Computed values

With HSE06 + transition-state theory with r2SCAN prefactors, we obtain for H interstitial in amorphous InGaZnO₄ (averaged over samples) (remark: a learned potential made the glass; the activation energy is too high, to judge by measurements) a log D (base 10, D in cm²/s) for the +1 charge state at 100 °C of -18.3 and a log D (base 10, D in cm²/s) for the +1 charge state at 200 °C of -14.8. Calculations on interstitial H in amorphous In-Ga-Zn oxide (In:Ga:Zn = 1:4:1) (174-atom sample no. 6) with r2SCAN + transition-state theory (remark: a learned potential made the glass; the activation energy is too high, to judge by measurements) yield a log10 D (cm²/s) at 100 °C, E_F at the CBM, with trapping in charge state -1 of -18.9, a log10 D (cm²/s) at 200 °C, E_F at the CBM, with trapping in charge state -1 of -15.1, a log10 D (cm²/s) at 300 °C, E_F at the CBM, with trapping in charge state -1 of -12.6 and a log10 D (cm²/s) at 400 °C, E_F at the CBM, with trapping in charge state -1 of -11.0. With HSE06 + transition-state theory with r2SCAN prefactors, we obtain for H interstitial in amorphous Ga₂O₃ (180-atom cell, configuration 8) (remark: a learned potential made the glass; the activation energy is too high, to judge by measurements) a log10 D (cm²/s) at 100 °C, E_F at the CBM, with trapping in charge state -1 of -17.8, a log10 D (cm²/s) at 200 °C, E_F at the CBM, with trapping in charge state -1 of -14.3, a log10 D (cm²/s) at 300 °C, E_F at the CBM, with trapping in charge state -1 of -12.1 and a log10 D (cm²/s) at 400 °C, E_F at the CBM, with trapping in charge state -1 of -10.7.